{"compound": "InGaZnO4 with an amorphous structure", "system": "In atom (bonded to 5 O at 2.05 to 2.27 Å), no defects, quench #6", "method": "HSE06 on r²SCAN geometries", "remark": "such values missed their lab check, which had only other elements; a learned potential made the glass; the sign means little, as η is near 1", "C_Q (e²qQ/h) of ¹¹⁵In [MHz]": -220}